Simulation summary

* NaLiAu$_{2}$Ge$_{2}$ (space group Imm2, no. 44), neutral antisite Li on the Na sublattice (Li$_{Na}$), cell size N$_{atoms}$ = 24: DFT-PBEsol mean radial shift ⟨Δr⟩ of the defect's first neighbours (negative if inward) -0.027 Å, maximum host-atom displacement Δr$_{max}$ 0.127 Å